DFT results

r2SCAN predicts that Sc2Ni3Ru intermetallic [P6_3/mmc] has a states at the Fermi level of 1.08 per eV per atom.